First-principles data

compound; symmetry; case; functional; remark; result
monoclinic ScAu4; C2/m; neutral V_Sc, 30-atom simulation cell, Sc-rich chemical potentials; hybrid DFT (HSE06); doubtful: it includes the strain energy of another functional's geometry; E_form 3.82 eV
Ca2MnBr6; -; sheet; DFT (r2SCAN); -; electron affinity (EA) 3.65 eV
hexagonal NbCuSe2; P63mc; neutral H_i, vs. pure elements, 32 atoms/cell; MS1; doubtful: it includes the strain energy of another functional's geometry; E_form 0.74 eV
Au4InBiSb2; I4/mmm; neutral Sb vacancy, 32-atom cell, from the pure elements; mBEEF; doubtful: it includes the strain energy of another functional's geometry; E_form 1.60 eV